Calculated properties

compound	space group	method	volume [Å3/atom]
monoclinic In2O7Ti2	C2/m	PBEsol	13.6